Simulation summary

Calculations on zinc sulphide (ZnS) in F-43m ([100] tensile deformation with full transverse and shear relaxation) with r²SCAN (remark: past the first instability in r2SCAN) yield a minimum phonon frequency over q-points commensurate with a small supercell at a tensile strain of 32.5% (excluding acoustic modes at Γ, imaginary given as negative) of -2.54 THz, a minimum phonon frequency over q-points commensurate with a small supercell at a tensile strain of 35% (excluding acoustic modes at Γ, imaginary given as negative) of -4.07 THz, a minimum phonon frequency over q-points commensurate with a small supercell at a tensile strain of 37.5% (excluding acoustic modes at Γ, imaginary given as negative) of -5.17 THz, a minimum phonon frequency over q-points commensurate with a small supercell at a tensile strain of 40% (excluding acoustic modes at Γ, imaginary given as negative) of -6.09 THz and a minimum phonon frequency over q-points commensurate with a small supercell at a tensile strain of 45% (excluding acoustic modes at Γ, imaginary given as negative) of -7.59 THz.